According to r2SCAN ΔSCF, Bi on Si's site next to Ga on Si's site in diamond cubic Si (space group Fd-3m) (charge 0, atom: Bi with 3 Si at 2.61 Å and 1 Ga at 2.67 Å, part of the defect) (remark: such values missed their lab check, which had only other elements; one k-point can split like atoms by about 0.3 eV; the frozen core may make Bi's shifts too large) has a core-level Bi 4f binding-energy shift (relative to Bi on Si's site at charge +1) of -0.61 eV, an initial-state part of the Bi 4f shift (relative to Bi on Si's site at charge +1) of -0.62 eV and a final-state (screening) part of the Bi 4f shift (relative to Bi on Si's site at charge +1) of 0.01 eV.